First-principles data

compound  symmetry  method  share of Rashba's pattern in the valence edge's spins in HSE06 [%]
LaWN3  R3m  HSE06 with spin-orbit coupling  0.00